First-principles data

* tetragonal InNbO4 (I4_1/a): LDA (remark: doubtful: it includes the strain energy of another functional's geometry) formation energy per atom -2.54 eV per atom
* rhombohedral Hg4SiGe3 (R3m): AM05+SOC (remark: doubtful: it includes the strain energy of another functional's geometry) formation energy per atom 0.24 eV per atom
* Al2B3N4P (Imm2): HSE06 (remark: doubtful: it includes the strain energy of another functional's geometry) formation energy per atom -0.81 eV per atom
* hexagonal NaGeSb (P6_3mc): LDA formation energy per atom -0.18 eV per atom
* Cs2SnCl2I2 (I4/mmm): LDA formation energy per atom -1.63 eV per atom
* tetragonal SrLiSF (P4/nmm): r2SCAN+SOC formation energy per atom -2.79 eV per atom
* orthorhombic RbNiH (Cmcm): HSE06 (remark: doubtful: the cells may be in different spin or electronic states, so their differences needn't come from the stated change) formation energy per atom -0.02 eV per atom
* monoclinic LiSeSbS (Pm): WC (remark: doubtful: it includes the strain energy of another functional's geometry) formation energy per atom -0.67 eV per atom
* ScCdPt4 (F-43m): WC (remark: doubtful: it includes the strain energy of another functional's geometry) formation energy per atom -0.66 eV per atom
* cubic Ba2LaSbO6 (Fm-3m): SCAN+rVV10 formation energy per atom -2.99 eV per atom
* monoclinic In2SnSe4 (C2/m): PBEsol formation energy per atom -0.46 eV per atom
* monoclinic Cs2TlInTe2 (Pm): HSE06 formation energy per atom -0.71 eV per atom
* orthorhombic La2Pt2O3N (Fmmm): PBEsol formation energy per atom -1.54 eV per atom
* orthorhombic Sn2Si3 (Imm2): LDA (remark: doubtful: it includes the strain energy of another functional's geometry) formation energy per atom 0.15 eV per atom
* cubic HfCo3 (Pm-3m): PET-OMat-S (machine-learned potential) formation energy per atom -0.22 eV per atom
* cubic BaSrGa (F-43m): rSCAN formation energy per atom -0.23 eV per atom
* rhombohedral Mg4ZnS5 (R-3m): r2SCAN formation energy per atom -1.49 eV per atom
* tetragonal Mo3CuAl4 (P4/mmm): HSE06 (remark: doubtful: it includes the strain energy of another functional's geometry) formation energy per atom -0.14 eV per atom
* orthorhombic SrLuAuS3 (Cmcm): MS0 formation energy per atom -1.61 eV per atom
* monoclinic GaIn3As2PSb (Cm): PET-OMat-S (machine-learned potential) formation energy per atom -0.19 eV per atom
* monoclinic Cs3Bi3Se5S (Cm): r2SCAN+D4 (remark: doubtful: it includes the strain energy of another functional's geometry) formation energy per atom -0.90 eV per atom
* trigonal HfZrMoTe6 (P3m1): HSE06 (remark: doubtful: it includes the strain energy of another functional's geometry) formation energy per atom -0.65 eV per atom
* cubic CsO4I (F-43m): PBEsol (remark: doubtful: two programs disagree under PBEsol) formation energy per atom -0.76 eV per atom
* trigonal Sn3HgPb2S6 (P-31m): PET-MAD-S 1.6 (machine-learned potential) formation energy per atom -0.40 eV per atom
* orthorhombic TiNb2Sn (Ama2): HSE06 (remark: doubtful: it includes the strain energy of another functional's geometry) formation energy per atom -0.27 eV per atom
* ZrSn2S5Se (P3m1): LDA formation energy per atom -0.88 eV per atom
* trigonal Pt3Ge2 (P-3m1): optB88-vdW formation energy per atom -0.30 eV per atom
* Rb2NaInI2Cl2 (P2/m): PET-MAD-S 1.6 (machine-learned potential) formation energy per atom -1.61 eV per atom
* TiIr (Cmmm): r2SCAN formation energy per atom -0.96 eV per atom
* rhombohedral CsNdS2 (R-3m): r2SCAN formation energy per atom -2.14 eV per atom
* VTaO4 (F222): r2SCAN+rVV10 (remark: not the ground state) formation energy per atom -2.90 eV per atom
* LaScAl2 (Fm-3m): HSE06 (remark: doubtful: it includes the strain energy of another functional's geometry) formation energy per atom -0.42 eV per atom